{"compound": "Rb₃MnO₃", "space_group": "P2₁/c, monoclinic", "method": "r2SCAN+U shifted to the HSE06 gap", "refractive index in the long-wavelength limit": 1.78, "optical permittivity ε_opt": 3.18, "refractive index at 589 nm": 1.84, "long-wavelength birefringence": 0.129, "optical birefringence at 589 nm": 0.163, "Abbe number (νd)": 16}
{"compound": "Na₂Ni₂CoO₆", "space_group": "C2/m, monoclinic", "method": "r2SCAN+U shifted to the HSE06 gap", "refractive index in the long-wavelength limit": 2.34, "optical permittivity ε_opt": 5.47, "refractive index at 589 nm": 2.59, "long-wavelength birefringence": 0.615, "optical birefringence at 589 nm": 0.882, "direct absorption edge (α = 1 μm⁻¹) [eV]": 2.41}
{"compound": "Er2Cu(SO4)2(TeO3)2", "space_group": "P-1", "method": "r2SCAN shifted to the HSE06 gap", "refractive index in the long-wavelength limit": 1.78, "optical permittivity ε_opt": 3.15, "refractive index at 589 nm": 1.80, "long-wavelength birefringence": 0.086, "optical birefringence at 589 nm": 0.094, "Abbe number (νd)": 57}
{"compound": "FeBPO₄(OH)₂", "space_group": "P3₂21, trigonal", "method": "r2SCAN+U shifted to the HSE06 gap", "refractive index in the long-wavelength limit": 1.64, "optical permittivity ε_opt": 2.70, "refractive index at 589 nm": 1.66, "long-wavelength birefringence": 0.017, "optical birefringence at 589 nm": 0.019, "Abbe number (νd)": 68}